compound & symmetry & case & theory & remark & result & measured \\
\hline
3R-niobium(IV) selenide & - & uniaxially strained by -1.5% along [11-20] & HSE06+D3(BJ) & - & calculated VBM–CBM gap 0.00 eV & unstrained NbSe2 (P63/mmc): band gap = 0 eV (a metal, no gap) \\
monoclinic Sr2RuCdO6 & C2/m & - & v2-sregTM & - & N(E) within ~0.4 eV of EF 0.356 states/eV per atom; spin polarization near the Fermi level 95.42 %; largest local magnetic moment (spin contribution) 1.345 Bohr magnetons & - \\
Ga2AlInP4 & Cm & - & DFT-PBEsol & - & maximum zone-centre vibrational frequency of the computational cell 456.0 1/cm; energy relative to the composition-weighted average of GaAlP2 and GaInP2 in their C2/m forms 10.20 meV per atom & - \\
tetragonal Ba4AsBiO & I4mm & - & DFT-PBEsol & - & calculated VBM–CBM gap 0.50 eV & - \\
tetragonal CuAl3As2Se2 & P-4m2 & - & hybrid DFT (HSE06) & - & calculated lowest direct bandgap 2.072 eV & - \\
tetragonal CaCd2Ag2 & I4/mmm & - & DFT-PBEsol & - & volume per atom 22.5 A^3/atom & - \\
triclinic Nb8MoW & P-1 & - & hybrid DFT (HSE06) & - & calculated VBM–CBM gap 0.00 eV & - \\
Al4SeS5 & P1 & - & r2SCAN+rVV10 & - & heat of formation -1.26 eV/atom & - \\
trigonal In3NAsSb & P3m1 & uniaxially strained by -0.5% along [1-100] & hybrid DFT (HSE06) & - & calculated VBM–CBM gap 0.00 eV & - \\
L21 MnFe2Si & - & +1.6% equibiaxial strain in (110) & DFT-PBEsol & - & softest optical mode frequency at q = 0 (negative if unstable) 234.1 1/cm & - \\
hexagonal TiIrGe & P-6m2 & uniaxially strained by +1.5% along [0001] & PET-OMat-S (machine-learned potential) & - & volume per atom 15.5 A^3/atom & - \\
triclinic Sn3Pb5O12 & P1 & -0.5% equibiaxial strain in (001) & DFT (r2SCAN) & - & calculated VBM–CBM gap 1.14 eV & - \\
Er3Sb2Te & P-3m1 & - & PET-OMat-S (machine-learned potential) & - & elastic constant C44 49.54 GPa; Poisson's ratio (Voigt–Reuss–Hill average) 0.268; longitudinal wave velocity of the polycrystalline aggregate 3.519 km s⁻¹; S-wave velocity of the polycrystalline material 1.983 km s⁻¹; θD from elastic constants 213.7 K & - \\
tetragonal Si5C3Ge2 & I-4m2 & - & DFT (r2SCAN) & without LO-TO splitting & maximum zone-center phonon frequency (no LO-TO splitting) 706 1/cm & - \\
hexagonal CaCdSi & P63/mmc & - & HISS & - & VRH shear modulus G 37.55 GPa; polycrystalline Young's modulus (Hill) 90.40 GPa; elastic constant C11 140.7 GPa; elastic constant C12 47.00 GPa; elastic constant C13 22.05 GPa; elastic constant C33 53.98 GPa & - \\
wurtzite beryllium telluride & P63mc & - & MACE-MPA-0 (machine-learned potential) & - & volume per atom 23.4 A^3/atom & - \\
Mg2Rh3In & Cmmm & -2.25% uniaxial strain along [100] & PET-OMat-S (machine-learned potential) & - & strain energy 4.301 meV per atom; uniaxial stress σ (positive in tension) -3.841 GPa & - \\
tetragonal TaTi2W3 & P4/mmm & - & DFT-PBEsol & - & ρλ perpendicular to the c-axis 4.404 10⁻¹⁶ Ω m²; ρλ figure of merit for c-axis transport 5.754 10⁻¹⁶ Ω m²; Poisson's ratio (Voigt–Reuss–Hill average) 0.382; longitudinal wave velocity of the polycrystalline aggregate 4.530 km s⁻¹; S-wave velocity of the polycrystalline material 1.982 km s⁻¹; θD from elastic constants 265.1 K & - \\
trigonal GeSn2 & P3m1 & uniaxially strained by +4.5% along [0001] & DFT-PBEsol & - & softest optical mode frequency at q = 0 (negative if unstable) 24.64 1/cm & - \\
tetragonal NbCo3Al2 & P4/mmm & pressurized to 20 GPa & DFT (r2SCAN) & without LO-TO splitting & maximum zone-center phonon frequency (no LO-TO splitting) 451 1/cm & - \\
orthorhombic Zn5STe4 & Imm2 & - & hybrid DFT (HSE06) & doubtful: it includes the strain energy of another functional's geometry & heat of formation -0.65 eV/atom & - \\
AcInSe2 & P21/m & - & MACE-MPA-0+D3(BJ) (machine-learned potential) & without LO-TO splitting & maximum zone-center phonon frequency (no LO-TO splitting) 161 1/cm & - \\
monoclinic YNbS4 & P2/c & keeping the LaNbS4 lattice & PET-MAD-S 1.6 (machine-learned potential) & - & softest optical mode frequency at q = 0 (negative if unstable) 70.06 1/cm & - \\
Mg3Rh2CuIn3 & P-62m & - & PET-OMat-S (machine-learned potential) & - & heat of formation -0.29 eV/atom & - \\